Computed values

* PuGaIn2Br6 in R3, #146: HSE06 calculated energy band gap 2.63 eV